Simulation summary

At the RPBE level, TiGeSi (001) [C2/c, #15] (t_film = 10.7 Å) (remark: doubtful: it includes the strain energy of another functional's geometry) shows a surface energy per unit area of 1.40 J/m^2.
At the MEAM (force field) level, fcc Rh (111) (t_film = 6.6 Å) shows a surface energy per unit area of 2.60 J/m^2.
At the PBEsol level, the (010) surface plane of iron nickel boride (FeNiB₂) [P2₁/m, #11] (t_film = 4.5 Å) (remark: doubtful) shows a surface energy per unit area of 3.32 J/m^2.
At the PBEsol level, the (101̄0) surface plane of chromium manganese telluride (CrMnTe₂) [P3̄m1, #164] (t_film = 10.6 Å) shows a surface energy per unit area of 0.61 J/m^2.
At the PBEsol level, half-Heusler LiInSn (110) (t_film = 7.1 Å) shows a surface energy per unit area of 0.55 J/m^2.
According to r2SCAN, GaAlNAs (112̄0) [P3m1, #156] (t_film = 5.4 Å) has a surface energy per unit area of 0.45 J/m^2.
According to MEAM (force field), the (010) surface plane of Ti-Al compound TiAl₂ [Cmmm, #65] (t_film = 18.2 Å) has a surface energy per unit area of 1.93 J/m^2.
Measurements on the (110) surface of GaAs (F-43m) find a surface energy of 0.87 J/m² ((110) face, fracture energy, fracture experiments). At the MS2 level, zincblende GaAs (110) [F4̄3m, #216] (t_film = 22.0 Å) (remark: doubtful: it includes the strain energy of another functional's geometry) shows a surface energy per unit area of 0.71 J/m^2.
According to PBE+D3(BJ), the (100) surface of Li2Mg [Cmcm] (12.2 Å film) (remark: doubtful: it includes the strain energy of another functional's geometry) has a surface energy per unit area of 0.80 J/m^2.
According to vdW-DF2, SeS (001) [P4/mmm, #123] (t_film = 8.2 Å) (remark: doubtful: it includes the strain energy of another functional's geometry) has a surface energy per unit area of -0.03 J/m^2.
In experiments on Mo (Im-3m), the mean surface energy is 1.96 J/m² (at melting point). At the PBE level, bcc Mo (001) (t_film = 11.0 Å) (remark: doubtful: it includes the strain energy of another functional's geometry) shows a surface energy per unit area of 3.29 J/m^2.
At the SevenNet-l3i5 (machine-learned potential) level, monoclinic HfO₂ (001) [P2₁/c, #14] (t_film = 10.3 Å) shows a surface energy per unit area of 1.32 J/m^2.
According to TPSS, ordered Sn₀.₅Si₀.₅O₂ (100) [Pmn2₁, #31] (t_film = 4.4 Å) (remark: doubtful: it includes the strain energy of another functional's geometry) has a surface energy per unit area of 1.59 J/m^2.
At the PET-OMat-S (machine-learned potential) level, C14 ZrMn₂ (101̄0) [P6₃/mmc, #194] (t_film = 8.4 Å) shows a surface energy per unit area of 2.11 J/m^2.
At the PET-OMat-S (machine-learned potential) level, the (100) surface plane of chromium manganese selenide (CrMn₂Se₃) [Immm, #71] (t_film = 7.4 Å) shows a surface energy per unit area of 0.57 J/m^2.
At the PBE level, Ga₃P₂As (110) [Cmc2₁, #36] (t_film = 11.4 Å) shows a surface energy per unit area of 0.59 J/m^2.
According to r2SCAN, ordered In₀.₅Al₀.₅P₀.₅Sb₀.₅ (112̄0) [P3m1, #156] (t_film = 4.3 Å) (remark: doubtful: it includes the strain energy of another functional's geometry) has a surface energy per unit area of 0.49 J/m^2.
At the PET-OMat-S (machine-learned potential) level, the (10-11) surface of Sn4As3 [R-3m] (7.2 Å film) shows a surface energy per unit area of 0.42 J/m^2.
At the LDA level, Ga₂AlPAs₂ (112̄0) [P3m1, #156] (t_film = 4.0 Å) (remark: doubtful: it includes the strain energy of another functional's geometry) shows a surface energy per unit area of 0.73 J/m^2.
At the r2SCAN level, MgCd₂C₃N₆ (010) [C2/m, #12] (t_film = 5.2 Å) shows a surface energy per unit area of 0.63 J/m^2.
At the PET-OMat-S (machine-learned potential) level, the (110) surface of zinc-blende AlP [F-43m] (11.6 Å film) shows a surface energy per unit area of 0.89 J/m^2.
According to PBE, C11b NbSi₂ (100) (t_film = 4.9 Å) has a surface energy per unit area of 2.21 J/m^2.
According to RPBE, the (100) surface of CoNiB2 [Pmn21] (8.9 Å film) (remark: doubtful: it includes the strain energy of another functional's geometry) has a surface energy per unit area of 2.49 J/m^2.
At the SevenNet-l3i5 (machine-learned potential) level, the (101) surface plane of copper oxide (CuO) [P4₂/mmc, #131] (t_film = 10.2 Å) shows a surface energy per unit area of 0.60 J/m^2.
According to r2SCAN, PbSiGe₂ (010) [Cm, #8] (t_film = 6.3 Å) (remark: doubtful: it includes the strain energy of another functional's geometry) has a surface energy per unit area of 0.69 J/m^2.
At the PET-OMAD-S+D3(BJ) (machine-learned potential) level, ordered Mg₀.₅Zn₀.₅O (112̄0) [R3̄m, #166] (t_film = 4.6 Å) shows a surface energy per unit area of 2.50 J/m^2.
At the MACE-MPA-0+D3(BJ) (machine-learned potential) level, NaGeNO (100) [Pca2₁, #29] (t_film = 8.4 Å) shows a surface energy per unit area of 1.22 J/m^2.
According to MACE-MPA-0 (machine-learned potential), the (100) surface plane of titanium vanadium oxide (TiVO₄) [Cmmm, #65] (t_film = 13.0 Å) has a surface energy per unit area of 0.24 J/m^2.
According to PET-OMat-S (machine-learned potential), ordered NiP₀.₅As₀.₅ (112̄0) [P6̄m2, #187] (t_film = 5.2 Å) has a surface energy per unit area of 0.89 J/m^2.
According to PBE, the (101̄0) surface plane of Ti-Ni-Al compound TiNi₂Al₃ [P3̄m1, #164] (t_film = 7.2 Å) has a surface energy per unit area of 1.32 J/m^2.
According to MACE-MPA-0 (machine-learned potential), the (100) surface of NaN3 [C2/m] (11.8 Å film) (remark: doubtful) has a surface energy per unit area of 0.28 J/m^2.
At the PBE level, ordered Zr₀.₂₅Ti₀.₇₅N (010) [C2/m, #12] (t_film = 7.7 Å) shows a surface energy per unit area of 2.61 J/m^2.